| Formula | Symmetry | System | Theory | Remark | Result |
|---|---|---|---|---|---|
| ordered GaP0.75As0.25 | R3m, rhombohedral | v_Ga⁰ (site 5 of 8), supercell size: 48 atoms | r²SCAN | doubtful | net μ_spin per cell 0.972 μ_B |
| Al9 Ni4 Pt2 | R3, rhombohedral | - | r²SCAN | - | average DOS within approximately ±0.4 eV of the Fermi level 0.235 states/eV per atom; ΔE_mix vs. P-3m1 Al3Ni2 and P-3m1 Al3Pt2 14.29 meV atom⁻¹ |
| Ga1 Pt4 Sn1 | P4/mmm, tetragonal | (101) slab, 3.4 Å thick film | r²SCAN | - | mean distance to the closest neighbouring atom 2.524 angstrom; vertical distance between the film's topmost and bottommost nuclei 2.616 angstrom; separation of the closest pair of atoms 2.410 angstrom |
| Mo1 O6 Ra2 Y1 | Fm-3m, cubic | (110) slab, 6.0 Å thick film | HSE06 | doubtful: it includes the strain energy of another functional's geometry | surface energy γ 1.09 J/m^2 |
| Ag2 Ba1 Ga1 Ge1 | - | thin film exposing the (100) face, film thickness ~9 Å, plane indexed on the ordered lattice, Cu replacing the outermost Ag atoms | r²SCAN | - | WF 2.72 eV |
| stannite Cu2CoSnSe4 | - | Bi_Sn, 1 out of 4 | PBEsol | doubtful | net μ_spin per cell 0.228 μ_B; maximum local spin moment 1.782 μ_B |
| Ge2 Si7 Sn3 | P3m1, trigonal | Sn_Ge⁰ (next to 4 Si), supercell size: 48 atoms | HSE06 | - | calculated largest gap near EF 0.709 eV; calculated highest occupied to lowest unoccupied eigenvalue gap 0.709 eV |
| ordered Mg0.5Cd0.5S | Cm, monoclinic | - | r²SCAN | - | hole effective mass (harmonic mean over directions) 0.650 m_e |